Simulation summary

* Hf5NbRu4 (space group P4/mmm), (101) surface, 12.6 Å film: PET-OMAD-S (machine-learned potential) surface energy γ 2.69 J m-2
* Ag2Cu7 (space group I4/mmm), (110) face, 7.7 Å slab: GGA-PBEsol surface energy γ 1.54 J m-2
* AgAl6 (space group R-3m), (11-20) surface, 5.7 Å film: PET-MAD-S 1.6 (machine-learned potential) surface energy γ 1.01 J m-2
* RbBi2Br7 (space group P-1), (010) surface, 9.1 Å film: r²SCAN (remark: doubtful: it includes the strain energy of another functional's geometry) surface energy γ 0.05 J m-2
* Sn2STe (space group Pmc21), (010) face, 13.8 Å slab: vdW-DF3-opt1 (remark: doubtful: it includes the strain energy of another functional's geometry) surface energy γ 0.38 J m-2
* Z phase (NbCrN), (101) face, 5.5 Å slab: GGA-PBEsol surface energy γ 3.66 J m-2
* Mn6Rh5Pd (space group Cmmm), (010) surface, 6.4 Å film: MACE-MPA-0 (machine-learned potential) surface energy γ 1.76 J m-2
* NiCu4Al5 (space group P4/mmm), (101) face, 8.7 Å slab: mBEEF (remark: doubtful: it includes the strain energy of another functional's geometry) surface energy γ 1.55 J m-2
* HfZr2N (space group R-3m), (11-20) face, 4.8 Å slab: LDA (remark: doubtful: it includes the strain energy of another functional's geometry) surface energy γ 2.31 J m-2
* In2Al3P3Sb2 (space group R3m), (11-20) face, 4.2 Å slab: HSE (remark: doubtful: it includes the strain energy of another functional's geometry) surface energy γ 0.44 J m-2
* Au2Cu13 (space group P-1), (010) face, 10.8 Å slab: GGA-PBEsol surface energy γ 1.74 J m-2
* MgNiSi (space group Pnma), (010) face, 11.9 Å slab: r2SCAN+rVV10 surface energy γ 1.71 J m-2